Calculated properties

compound, space group, case, method, result
Ag3 Au1 Ba1 Cd1, P-6m2, spin-orbit: if heavy, "the bands' velocities (r²SCAN, with PBEsol's spin-orbit correction)", "plasma energy in r2SCAN, with any correction for spin-orbit coupling 5.31 eV"
LaVO4, P21/c, -, AMSET (on r²SCAN's bands), mobility of electrons in the photodiode 1.0 cm²/(V s); mobility of holes in the photodiode 1.3 cm²/(V s)